DFT results

Compound, Space group, System, Method, Result
1T-vanadium(IV) sulfide, P-3m1, (10-10) in-plane biaxial strain of -1.5%, r2SCAN+D3(BJ), volume per atom 16.4 Å3/atom
ZrFeSb, P6_3mc, -, HSE06 hybrid DFT, theoretical bandgap energy 0.00 eV
In3AlSb4, P4/mmm, -, r2SCAN meta-GGA, ΔEf -0.02 eV/atom
TaV3Ir2Co4, Pmn2_1, -, DFT (PBEsol), N(E) within ~0.4 eV of EF 0.966 states/eV per atom
MgPb4S5, R-3m, -, SCAN+rVV10, me* 0.27 mₑ
C9H7N3OTe, P-1, -, DFT-LDA, direction-averaged hole mass mh (harmonic mean) 2.072 mₑ
C2H4P4, Cc, -, r2SCAN+D3(BJ), direction-averaged hole mass mh (harmonic mean) 1.192 mₑ
xenon, Fm-3m, initial structure: R-3m, rVV10, ΔE vs. FCC 0.00 meV atom⁻¹